Calculations on In3Al2P5 [Imm2] with GFN1-xTB (tight binding) yield a transverse speed of sound in a polycrystal of 2.807 km/s and an elastic Debye temperature of 323.4 K.
Calculations on CsRbSnCl6 [F-43m, No. 216] with GGA-PBEsol yield a transverse speed of sound in a polycrystal of 1.379 km/s and an elastic Debye temperature of 147.3 K.
Calculations on Th4AsP3 [Im-3m, No. 229] with r²SCAN yield a transverse speed of sound in a polycrystal of 1.979 km/s and an elastic Debye temperature of 232.6 K.
With MACE-MPA-0+D3(BJ) (machine-learned potential), we obtain for YBiSbO4Br [I4/mmm, No. 139] a transverse speed of sound in a polycrystal of 2.506 km/s and an elastic Debye temperature of 326.4 K.